DFT results

monoclinic (P21/c) Hf0.75Zr0.25O2 with Ge on 3.12% of the cation sites, stress-free, one quasi-random Hf23Zr8GeO64 cell by r²SCAN+rVV10 → effective coordination number of O 3.4, mean bond length of O 2.120 Å
hafnium(IV) silicate (space group I41/amd, #141), point defect Au_Si by DD-RSH-CAM → zero phonon line (hole capture at charge -2) 4.46 eV, relaxation energy (hole capture at charge -2) 1.17 eV, mean phonon energy (hole capture at charge -2) 68 meV, classical barrier to nonradiative capture (hole capture at charge -2) 2.32 eV, emission peak if radiative (hole capture at charge -2) 3.29 eV, emission width at 300 K (hole capture at charge -2) 0.71 eV